Calculated properties

GGA-PBEsol run on Pt3AuZn2 intermetallic (P4/mmm, #123), (110)-oriented surface, 6.0 Å slab finished: work function = 5.25 eV
LDA run on zirconium niobium carbide (Zr2Nb2C3) (R-3m, #166), (11-20)-oriented surface, 8.0 Å slab finished: work function = 3.15 eV
LDA run on ScAuIn intermetallic (P-6m2, #187), (11-20)-oriented surface, 9.3 Å slab finished: work function = 4.32 eV
TM run on rock-salt CrN (Fm-3m), (001) surface, 6.1 Å film (remark: not the ground state) finished: work function = 3.89 eV